Calculated properties

the Sc2Au2Sn (101) surface (space group P4/mbm) was studied in r²SCAN+rVV10, where its E_surf equals 1.51 J/m2.

The (110) surface of Fe3CrV4O16 (space group C2) was studied in r²SCAN+U, where its E_surf equals 0.46 J/m2.

Within r2SCAN, the Cr3Ir7 (051) surface (space group Amm2) is found to have an E_surf of 2.72 J/m2.

the ThPt2Al2 (101) surface (space group P4/nmm) was studied in r2SCAN, where its E_surf equals 1.53 J/m2.

Within r2SCAN, the Y4Se3S2 (101) surface (space group C2/m) is found to have an E_surf of 0.54 J/m2.

the B2 LaMg (110) surface was studied in r²SCAN+rVV10, where its E_surf equals 0.95 J/m2.

The (110) surface of Sc3MgPt2 (space group Fd-3m) was studied in r2SCAN, where its E_surf equals 1.35 J/m2.

the AgIn8(PF6)7F6 (100) surface (space group P1) was studied in r2SCAN, where its E_surf equals 0.08 J/m2.

the D8m W5Si3 (101) surface was studied in r²SCAN+rVV10, where its E_surf equals 2.65 J/m2.

The (103) surface of AgCdInSe3 (space group I-42d) was studied in r²SCAN+rVV10, where its E_surf equals 0.48 J/m2.

the Ba8Sr7CdTi16O48 (001) surface (space group I4mm) was studied in r2SCAN, where its E_surf equals 1.13 J/m2.

Within r2SCAN, the La3IrCd3 (41-50) surface (space group R-3) is found to have an E_surf of 0.81 J/m2.